Simulation summary

Task: estimate the LDA result for the (010) face of In3PSb2 [Imm2] (film thickness 13.4 Å).
Answer: ionization energy 4.68 eV

Task: estimate the r2SCAN+rVV10 result for an ultrathin sheet of H2NiO2 [P-3m1] (2-layer slab).
Answer: cleavage energy 0.72 J/m²

Task: estimate the PBE result for the (001) surface of rock-salt YAs [Fm-3m] (8.7 Å film).
Answer: surface energy 0.66 J/m²

Task: estimate the PBEsol result for TaNb [Cmmm].
Answer: density of states within about 0.2 eV of the Fermi level 1.382 states/eV per atom and mean Fermi velocity 5.438 10⁵ m/s